DFT-HSE06 predicts that the copper-indium pair (Cu(i)–In(Si)) in Si (elemental silicon) (remark: shallow levels aren't counted) has an only stable charge of 0 e.

r²SCAN with HSE06 band edges predicts that In on Zn's site in α-ZnP2O6 [C2/c] (remark: further charges may be stable) has a transition level above valence band (+1/-1) of 5.79 eV and a transition level below conduction band (+1/-1) of 1.29 eV.